Formula  Space group  System  Method  Remark  Closest iridium–oxygen distance, charge state -1 [Å]  Ir displacement from the ideal lattice site, charge state -1 [Å]
ordered Mg0.5Zn0.5O  #26  Ir substitutional on Mg, alloy with ordered site occupancies  DFT-r2SCAN  this charge state isn't settled  1.93  0.75